Task: estimate the DFT (r2SCAN) result for hexagonal SrYZn4 in #191.
Answer: field gradient Vzz (Zn) 7.36 ×10²¹ V/m², field gradient's asymmetry (Zn) 0.00, quadrupole coupling size (Zn) 21.7 MHz and highest NQR line (Zn) 6.52 MHz